First-principles data

crystal, symmetry, case, method, WF [eV]
Ga2Ir3Fe(101), P4/mmm, 8.5 Å film, DFT-PBEsol, 4.56